Calculated properties

Sr2ZrTiO6 (P4/mmm), 1 + 1 superlattice | PBE (remark: doubtful) | directional harmonic mean hole mass ⟨1/m_h*⟩⁻¹: 1.402 m_e
monoclinic Al2Ga2AsP2Sb (Pm, No. 6) | PBEsol (remark: doubtful: the gap is so narrow that the bands may be inverted) | directional harmonic mean hole mass ⟨1/m_h*⟩⁻¹: 0.179 m_e
tetragonal NbRbO3 (P4mm, No. 99) | BLYP (remark: doubtful) | directional harmonic mean hole mass ⟨1/m_h*⟩⁻¹: 1.681 m_e
4H-ZnSe | PBE | directional harmonic mean hole mass ⟨1/m_h*⟩⁻¹: 0.247 m_e; vs experiment: ZnSe (phase not stated): hole mass = 0.6 m_e (300 K, zincblende and wurtzite not distinguished)
Al2SbAs (P-4m2), 1 + 1 superlattice | PBE | directional harmonic mean hole mass ⟨1/m_h*⟩⁻¹: 0.177 m_e | G_H: 33.41 GPa | Young's modulus (Voigt–Reuss–Hill average): 83.85 GPa | Voigt-Reuss-Hill Poisson ratio ν_VRH: 0.255 | H_V (empirical estimate): 5.045 GPa | aggregate compressional wave velocity V_P: 5.111 km s⁻¹
4H-ZnS | GLLB-SC | directional harmonic mean hole mass ⟨1/m_h*⟩⁻¹: 0.450 m_e; vs experiment: ZnS (phase not stated): hole mass = 0.58 m_e
ferroelectric NbLiO3 | PBEsol | directional harmonic mean hole mass ⟨1/m_h*⟩⁻¹: 1.858 m_e
ZrSnS3Te (P2), 2 + 2 superlattice | PBE | directional harmonic mean hole mass ⟨1/m_h*⟩⁻¹: 2.415 m_e